1. MnVO3 (R-3), at a pressure of 6 GPa: PBEsol magnetization M 0.80 μ_B/atom
2. ZrFe6Si6 (P6/mmm): PBE (remark: not the ground state) magnetization M 0.58 μ_B/atom